amorphous In-Zn oxide (In:Zn = 5:1), O atom (bonded to 3 In and 1 Zn at 2.13 to 2.27 Å), defect-free, quenched sample 5
functional: HSE06 on r2SCAN geometries
remark: such values missed their lab check; a learned potential made the glass
oxygen-17 quadrupolar coupling C_Q: -2.96 MHz

a-GaZnO (Ga:Zn = 5:1), O atom (bonded to 3 Ga; 3.19 Å from the defect) at an O vacancy holding one H (charge -1; as H on metal; the missing O was bonded to 3 Ga; nearest metals Ga at 1.6 Å, Ga at 1.7 Å, Ga at 2.2 Å, Ga at 3.2 Å and Ga at 3.3 Å)
functional: LAK on r2SCAN geometries
remark: such values missed their lab check; a learned potential made the glass; metals trap two of the electrons
oxygen-17 quadrupolar coupling C_Q: 5.28 MHz

a-InGaO (In:Ga = 1:1), O atom (bonded to 1 In and 2 Ga at 1.84 to 2.18 Å), defect-free, quenched sample 5
functional: r²SCAN
remark: such values missed their lab check; a learned potential made the glass
oxygen-17 quadrupolar coupling C_Q: 5.15 MHz
asymmetry parameter of the nuclear quadrupole interaction: 0.19

a-GaZnO (Ga:Zn = 1:5), O atom (bonded to 1 Ga and 3 Zn; 3.33 Å from the defect) at interstitial H (charge +1; as a hydroxyl; nearest metals Ga at 2.5 Å, Zn at 2.6 Å, Zn at 2.9 Å, Zn at 2.9 Å and Zn at 3.0 Å)
functional: r²SCAN
remark: such values missed their lab check; a learned potential made the glass
oxygen-17 quadrupolar coupling C_Q: 2.61 MHz
asymmetry parameter of the nuclear quadrupole interaction: 0.88

a-InZnO (In:Zn = 1:1), O atom (bonded to 2 In and 2 Zn at 1.97 to 2.27 Å), defect-free, quenched sample 5
functional: HSE06 on r2SCAN geometries
remark: such values missed their lab check; a learned potential made the glass
oxygen-17 quadrupolar coupling C_Q: 2.46 MHz

a-In–Ga–Zn–O with cation ratio In:Ga:Zn = 1:2:1, O atom (bonded to 1 In and 2 Ga; 3.34 Å from the defect) at an O vacancy (charge +2; the missing O was bonded to 1 In and 3 Ga; nearest metals In at 2.0 Å, Ga at 2.3 Å, Ga at 2.3 Å, Ga at 2.6 Å and Ga at 3.4 Å)
functional: r²SCAN
remark: such values missed their lab check; a learned potential made the glass; includes a lasting rearrangement of the glass
oxygen-17 quadrupolar coupling C_Q: 6.61 MHz
asymmetry parameter of the nuclear quadrupole interaction: 0.34

InGaZnO4 quenched into the amorphous state at 3 K ps⁻¹, O atom (bonded to 1 In, 2 Ga and 1 Zn; to 1 In, 1 Ga and 2 Zn without the defect; 3.98 Å from the defect) at an O vacancy (charge +2; the missing O was bonded to 2 In and 1 Ga; nearest metals In at 2.0 Å, Ga at 2.1 Å, Ga at 2.5 Å, In at 2.7 Å and Ga at 3.3 Å)
functional: r²SCAN
remark: such values missed their lab check; a learned potential made the glass
oxygen-17 quadrupolar coupling C_Q: 2.93 MHz
asymmetry parameter of the nuclear quadrupole interaction: 0.82

amorphous In-Ga-Zn oxide (In:Ga:Zn = 1:1:4), O atom (bonded to 2 In and 1 Zn; 3.01 Å from the defect) at an O vacancy with one H 3.0 Å away (charge -1; as H on metal; the missing O was bonded to 1 In and 2 Zn; the metals nearest to the vacant site are In at 1.5 Å, Zn at 1.7 Å, Zn at 2.6 Å, Ga at 3.1 Å and Zn at 3.1 Å)
functional: HSE06 on r2SCAN geometries
remark: such values missed their lab check; a learned potential made the glass; metals trap two of the electrons, and in HSE06 such forms are almost never as stable as charge +1
oxygen-17 quadrupolar coupling C_Q: 5.29 MHz

a-In–Ga–Zn–O with cation ratio In:Ga:Zn = 2:1:2, O atom (bonded to 1 In, 1 Ga and 2 Zn; 2.99 Å from the defect) at an O vacancy holding two H (charge 0; as two H on metals; the missing O was bonded to 2 In and 1 Zn; nearest metals Zn at 2.0 Å, In at 2.1 Å, Zn at 2.9 Å, In at 3.1 Å and Zn at 3.4 Å)
functional: LAK on r2SCAN geometries
remark: such values missed their lab check; a learned potential made the glass; includes a lasting rearrangement of the glass
oxygen-17 quadrupolar coupling C_Q: -1.13 MHz

a-InZnO (In:Zn = 1:5), O atom (bonded to 4 Zn; 3.26 Å from the defect) at an O vacancy holding one H (charge +1; as H on metal; the missing O was bonded to 4 Zn; nearest metals Zn at 1.9 Å, Zn at 1.9 Å, Zn at 2.1 Å, Zn at 2.6 Å and Zn at 3.2 Å)
functional: HSE06 on r2SCAN geometries
remark: such values missed their lab check; a learned potential made the glass; the sign means little, as η is near 1
oxygen-17 quadrupolar coupling C_Q: 2.68 MHz

a-In–Ga–Zn–O with cation ratio In:Ga:Zn = 3:1:1, O atom (bonded to 4 In; 3.43 Å from the defect) at interstitial H (charge -1; as a hydroxyl; nearest metals In at 2.6 Å, Zn at 2.8 Å, In at 2.8 Å, In at 2.9 Å and In at 3.0 Å)
functional: LAK on r2SCAN geometries
remark: such values missed their lab check; a learned potential made the glass; it may ionize in a larger cell; metals trap two of the electrons, and in HSE06 such forms are almost never as stable as charge +1; includes a lasting rearrangement of the glass; the sign means little, as η is near 1
oxygen-17 quadrupolar coupling C_Q: 1.90 MHz

amorphous In-Ga-Zn oxide (In:Ga:Zn = 5:1:6), O atom (bonded to 3 In; 2.71 Å from the defect) at an O vacancy holding one H (charge +1; as H on metal; the missing O was bonded to 3 In; nearest metals In at 2.1 Å, In at 2.3 Å, In at 2.5 Å, Zn at 3.4 Å and In at 3.5 Å)
functional: r²SCAN
remark: such values missed their lab check; a learned potential made the glass
oxygen-17 quadrupolar coupling C_Q: 3.02 MHz
asymmetry parameter of the nuclear quadrupole interaction: 0.86